Simulation summary

Compound  System  Functional  Si(central)–Si(leaving) Wiberg index  IAO atomic charge at the Si centre [e]  IAO partial charge of the leaving silicon atom [e]  Si-F Wiberg bond order (forming bond)
first transition state in the aqueous cleavage of the Si-Si bond of Si(OH)2-Si on an edge of a ten-atom cage cut from silicon and capped with H, as on a (100) face (a cluster model of silicon) by HF2⁻ with NH4⁺  3 further explicit waters, etchant at 1 mol/L, its parts already together, associative path; at this point: Si-F forms  ωB97M-V/SMD//B3LYP-D4  0.91  1.11  -0.01  0.16